Simulation summary

Compound  Symmetry  Theory  Result
rhombohedral NaLi<sub>4</sub>CuAs<sub>2</sub>  R3m, #160  the study of doping limits (r2SCAN, against HSE06's band edges)  p-type doping limit above the VBM -1.05 eV; n-type doping limit (E<sub>CBM</sub> − E<sub>F</sub>) 2.04 eV
Ga14O20S  P-1  the study of doping limits (r2SCAN, against HSE06's band edges)  p-type doping limit above the VBM 1.29 eV; n-type doping limit (E<sub>CBM</sub> − E<sub>F</sub>) -0.55 eV
trigonal Pr<sub>4</sub>O<sub>5</sub>Te  P-3m1, #164  the study of doping limits (r2SCAN, against HSE06's band edges)  p-type doping limit above the VBM -0.79 eV; n-type doping limit (E<sub>CBM</sub> − E<sub>F</sub>) -0.36 eV
tetragonal HgBeTe2  I-42d  the study of doping limits (r2SCAN+rVV10, against HSE06's band edges)  p-type doping limit above the VBM -0.54 eV; n-type doping limit (E<sub>CBM</sub> − E<sub>F</sub>) 0.79 eV
NiGe2O6  P42/mnm  the study of doping limits (r2SCAN, against HSE06's band edges)  p-type doping limit above the VBM 0.03 eV
monoclinic CuAl<sub>3</sub>TeS<sub>4</sub>  C2, #5  the study of doping limits (r2SCAN, against HSE06's band edges)  p-type doping limit above the VBM 0.65 eV; n-type doping limit (E<sub>CBM</sub> − E<sub>F</sub>) 1.05 eV; lesser of the p-type doping limit above E<sub>V</sub> and the n-type doping limit below E<sub>C</sub> 0.65 eV
1T-PtS<sub>2</sub>  -  the study of doping limits (r2SCAN+rVV10, against HSE06's band edges)  p-type doping limit above the VBM -1.29 eV; n-type doping limit (E<sub>CBM</sub> − E<sub>F</sub>) -0.80 eV
monoclinic CuMg<sub>2</sub>AlTe<sub>4</sub>  Pc, #7  the study of doping limits (r2SCAN+rVV10, against HSE06's band edges)  p-type doping limit above the VBM 0.46 eV; n-type doping limit (E<sub>CBM</sub> − E<sub>F</sub>) 1.36 eV; lesser of the p-type doping limit above E<sub>V</sub> and the n-type doping limit below E<sub>C</sub> 0.46 eV
monoclinic Ca<sub>3</sub>In<sub>2</sub>P<sub>4</sub>  C2/c, #15  the study of doping limits (r2SCAN, against HSE06's band edges)  p-type doping limit above the VBM -0.24 eV; n-type doping limit (E<sub>CBM</sub> − E<sub>F</sub>) 0.50 eV
AgTh2V3O12  I41/amd  the study of doping limits (r2SCAN, against HSE06's band edges)  p-type doping limit above the VBM 1.66 eV
orthorhombic BaSr<sub>3</sub>B<sub>8</sub>S<sub>16</sub>  P222, #16  the study of doping limits (r2SCAN, against HSE06's band edges)  p-type doping limit above the VBM 0.25 eV; n-type doping limit (E<sub>CBM</sub> − E<sub>F</sub>) 1.08 eV; larger of the n-type and p-type doping limits 1.08 eV
tetragonal NaIn<sub>7</sub>As<sub>6</sub>Te<sub>2</sub>  P-4m2, #115  the study of doping limits (r2SCAN, against HSE06's band edges)  p-type doping limit above the VBM 0.37 eV; n-type doping limit (E<sub>CBM</sub> − E<sub>F</sub>) -0.52 eV
hexagonal In<sub>3</sub>W<sub>2</sub>Se<sub>7</sub>  P-6, #174  the study of doping limits (r2SCAN+rVV10, against HSE06's band edges)  p-type doping limit above the VBM -0.57 eV
orthorhombic ZnPd<sub>3</sub>O<sub>6</sub>  Cmmm, #65  the study of doping limits (r2SCAN, against HSE06's band edges)  p-type doping limit above the VBM 0.37 eV; n-type doping limit (E<sub>CBM</sub> − E<sub>F</sub>) -0.37 eV
wurtzite-derived Zn<sub>3</sub>MoN<sub>4</sub>  -  the study of doping limits (r2SCAN, against HSE06's band edges)  p-type doping limit above the VBM 0.99 eV; n-type doping limit (E<sub>CBM</sub> − E<sub>F</sub>) 0.05 eV; larger of the n-type and p-type doping limits 0.99 eV
NaGe2N3  Cmc21  the study of doping limits (r2SCAN, against HSE06's band edges)  p-type doping limit above the VBM 0.97 eV; n-type doping limit (E<sub>CBM</sub> − E<sub>F</sub>) -0.24 eV